Calculated properties

1. cubic boron monoarsenide (space group F-43m, cubic), substitutional nitrogen on the arsenic site (N_As), charge -1, 1 unpaired electron, N relaxed off the site, no free-carrier scattering, 1e20 defects/cm³: r²SCAN + T-matrix and Boltzmann transport (remark: this method missed its lab check on dopants that give free carriers; leaves out scattering by the defect's spin or reorientation) lattice thermal conductivity at 300 K with a boundary scattering length of 20 nm 17.9 W/m·K, lattice thermal conductivity at 300 K with a boundary scattering length of 100 nm 44.5 W/m·K, lattice thermal conductivity at 300 K with a boundary scattering length of 1000 nm 82.8 W/m·K
2. alpha-aluminium oxide (space group R-3c, rhombohedral), substitutional arsenic on the oxygen site (As_O), charge -1, no free-carrier scattering, averaged over directions: r²SCAN + T-matrix and Boltzmann transport (remark: this method missed its lab check on dopants that give free carriers; the defect's scattering is probably a little low) 300 K lattice thermal conductivity at a defect density of 1E17 cm-3 39.5 W/m·K, phonon thermal conductivity at 300 K and a defect density of 1 × 10¹⁸ cm⁻³ 39.2 W/m·K, lattice thermal conductivity at 300 K for a defect concentration of 1 × 10¹⁹ cm⁻³ 36.5 W/m·K, phonon thermal conductivity at 300 K and a defect density of 1 × 10²⁰ cm⁻³ 25.1 W/m·K, κL at 300 K with 1 × 10²¹ defects/cm³ 11.2 W/m·K
3. elemental silicon, substitutional niobium (Nb_Si), charge -1, 2 unpaired electrons, no free-carrier scattering: PBEsol (partly with r²SCAN force constants) + T-matrix and Boltzmann transport (remark: the same calculation in r2SCAN missed its lab check on dopants that give free carriers; leaves out scattering by the defect's spin or reorientation; rough, as it's largely extrapolated to long waves; from a small supercell, whose images affect the defect strongly) κL at 300 K with 1 × 10²¹ defects/cm³ 19.9 W/m·K
4. gallium mononitride, substitutional boron on the gallium site (B_Ga), neutral, 1e20 defects/cm³, averaged over directions: PBEsol (partly with r²SCAN force constants) + T-matrix and Boltzmann transport (remark: the same calculation in r2SCAN missed its lab check; from a small supercell, whose images affect the defect strongly) lattice thermal conductivity at 300 K with defect scattering from the mass difference only 156 W/m·K, phonon thermal conductivity at 300 K with defect-induced force-constant changes but no mass difference 166 W/m·K
5. aluminium nitride, substitutional manganese on the aluminum site (Mn_Al), neutral, 4 unpaired electrons, 1e20 defects/cm³, averaged over directions: HSE06 (partly with r²SCAN force constants) + T-matrix and Boltzmann transport (remark: the same calculation in r2SCAN missed its lab check; leaves out scattering by the defect's spin or reorientation) lattice thermal conductivity at 300 K with a boundary scattering length of 20 nm 28.7 W/m·K, lattice thermal conductivity at 300 K with a boundary scattering length of 100 nm 57.9 W/m·K, lattice thermal conductivity at 300 K with a boundary scattering length of 1000 nm 93.3 W/m·K
6. zinc-blende carborundum, substitutional beryllium on the carbon site (Be_C), neutral, 2 unpaired electrons: HSE06 (partly with r²SCAN force constants) + T-matrix and Boltzmann transport (remark: the same calculation in r2SCAN missed its lab check; leaves out scattering by the defect's spin or reorientation; may not be converged in the phonon mesh; rough, as it's largely extrapolated to long waves; from a small supercell, whose images affect the defect strongly) κL at 300 K with 1 × 10²¹ defects/cm³ 59.9 W/m·K
7. IGZO (space group R3m, rhombohedral), substitutional platinum on the indium site (Pt_In), ordered model, charge +1, no free-carrier scattering, 1e20 defects/cm³, averaged over directions: PBEsol (partly with r²SCAN force constants) + T-matrix and Boltzmann transport (remark: the same calculation in r2SCAN missed its lab check on dopants that give free carriers; the defect's scattering is probably a little low; the real, disordered material conducts heat much less well) phonon thermal conductivity at 300 K with defect-induced force-constant changes but no mass difference 21.2 W/m·K
8. wurtzite beryllium monoxide, substitutional nitrogen on the oxygen site (N_O), neutral, 1 unpaired electron, 1e20 defects/cm³, averaged over directions: HSE06 (partly with r²SCAN force constants) + T-matrix and Boltzmann transport (remark: the same calculation in r2SCAN missed its lab check; leaves out scattering by the defect's spin or reorientation) lattice thermal conductivity at 300 K with defect scattering from the mass difference only 377 W/m·K, phonon thermal conductivity at 300 K with defect-induced force-constant changes but no mass difference 219 W/m·K
9. C (space group Fd-3m), interstitial O, neutral: HSE06 (partly with r²SCAN force constants) + T-matrix and Boltzmann transport (remark: the same calculation in r2SCAN missed its lab check; from a small supercell, whose images affect the defect strongly) 300 K lattice thermal conductivity at a defect density of 1E17 cm-3 2610 W/m·K, phonon thermal conductivity at 300 K and a defect density of 1 × 10¹⁸ cm⁻³ 2550 W/m·K, lattice thermal conductivity at 300 K for a defect concentration of 1 × 10¹⁹ cm⁻³ 2110 W/m·K, phonon thermal conductivity at 300 K and a defect density of 1 × 10²⁰ cm⁻³ 1100 W/m·K, κL at 300 K with 1 × 10²¹ defects/cm³ 397 W/m·K
10. germanium, substitutional zirconium (Zr_Ge), neutral, Zr relaxed off the site, 1e20 defects/cm³: r²SCAN + T-matrix and Boltzmann transport (remark: this method missed its lab check) lattice thermal conductivity at 300 K with defect scattering from the mass difference only 58.9 W/m·K, phonon thermal conductivity at 300 K with defect-induced force-constant changes but no mass difference 29.0 W/m·K
11. monoclinic gallia, substitutional carbon on the oxygen site (C_O), threefold (two tetrahedral Ga neighbors) O site, neutral, C relaxed off the site, 1e20 defects/cm³, averaged over directions: r²SCAN + T-matrix and Boltzmann transport (remark: this method missed its lab check) lattice thermal conductivity at 300 K with defect scattering from the mass difference only 18.7 W/m·K, phonon thermal conductivity at 300 K with defect-induced force-constant changes but no mass difference 16.6 W/m·K
12. zinc monoxide, substitutional iron on the zinc site (Fe_Zn), charge +1, 5 unpaired electrons, no free-carrier scattering, 1e20 defects/cm³: r²SCAN + T-matrix and Boltzmann transport (remark: this method missed its lab check on dopants that give free carriers; the defect's scattering is probably a little low; leaves out scattering by the defect's spin or reorientation) lattice thermal conductivity perpendicular to the c axis at 300 K 43.1 W/m·K, κph(300 K) along c 47.2 W/m·K
13. c-boron nitride, substitutional magnesium on the boron site (Mg_B), charge +1, 2 unpaired electrons, no free-carrier scattering, 1e20 defects/cm³: PBEsol (partly with r²SCAN force constants) + T-matrix and Boltzmann transport (remark: the same calculation in r2SCAN missed its lab check on dopants that give free carriers; the defect's scattering is probably a little low; leaves out scattering by the defect's spin or reorientation; rough, as its spin state depends on the k-points) phonon thermal conductivity at 300 K with defect-induced force-constant changes but no mass difference 393 W/m·K
14. β-trisilicon tetranitride, arsenic at an interstitial site (As_i), charge +2, 1 unpaired electron, no free-carrier scattering, 1e20 defects/cm³, averaged over directions: HSE06 (partly with r²SCAN force constants) + T-matrix and Boltzmann transport (remark: the same calculation in r2SCAN missed its lab check on dopants that give free carriers; the defect's scattering is probably a little low; leaves out scattering by the defect's spin or reorientation; this method makes the pure crystal's conductivity far too high; rough, as an atom is too loosely held to be harmonic) lattice thermal conductivity at 300 K with a boundary scattering length of 20 nm 20.9 W/m·K, lattice thermal conductivity at 300 K with a boundary scattering length of 100 nm 46.5 W/m·K, lattice thermal conductivity at 300 K with a boundary scattering length of 1000 nm 86.0 W/m·K
15. indium monophosphide, substitutional fluorine on the phosphorus site (F_P), neutral, F relaxed off the site, like an interstitial beside a vacancy, 1e20 defects/cm³: PBEsol (partly with r²SCAN force constants) + T-matrix and Boltzmann transport (remark: the same calculation in r2SCAN missed its lab check; rough, as an atom is too loosely held to be harmonic) lattice thermal conductivity at 300 K with a boundary scattering length of 20 nm 2.90 W/m·K, lattice thermal conductivity at 300 K with a boundary scattering length of 100 nm 4.81 W/m·K, lattice thermal conductivity at 300 K with a boundary scattering length of 1000 nm 7.11 W/m·K
16. MgO (space group Fm-3m), In on Mg's site, charge +1, no free-carrier scattering: r²SCAN + T-matrix and Boltzmann transport (remark: this method missed its lab check on dopants that give free carriers; the defect's scattering is probably a little low) 300 K lattice thermal conductivity at a defect density of 1E17 cm-3 53.7 W/m·K, phonon thermal conductivity at 300 K and a defect density of 1 × 10¹⁸ cm⁻³ 53.5 W/m·K, lattice thermal conductivity at 300 K for a defect concentration of 1 × 10¹⁹ cm⁻³ 51.2 W/m·K, phonon thermal conductivity at 300 K and a defect density of 1 × 10²⁰ cm⁻³ 40.5 W/m·K, κL at 300 K with 1 × 10²¹ defects/cm³ 19.1 W/m·K